First-principles data

rhombohedral AlH6La (R-3m, #166) / DFT-r2SCAN / enthalpy of formation -0.4 eV atom⁻¹